Formula, Case, Method, Remark, log K for binding at 25 °C
[Co(C2H3O2)(H2O)5]²⁺ + C2H3O2⁻ = [Co(C2H3O2)2(H2O)4]⁺ + H2O (aqueous), "ligand, in any protonation state: acetate", DLPNO-CCSD(T)/CBS//B3LYP-D4 plus ωB97M-V/SMD solvation with no outer waters, the same calculation in ωB97M-V/SMD missed its lab check; the method's mean absolute error on like measurements is 9.5 log units, 13.3